We ran r2SCAN on NbGa [#63] (-1.5% biaxial strain in the (010) plane) and found that its mean carrier speed at the Fermi energy is 4.668 10⁵ m/s, its strain energy per atom is 7.908 meV/atom and its average in-plane stress (tensile positive) is -5.149 GPa.
When tin triphosphide [#25] (on the lattice of SnAs3) is calculated with LDA (remark: doubtful), the mean carrier speed at the Fermi energy is 5.014 10⁵ m/s.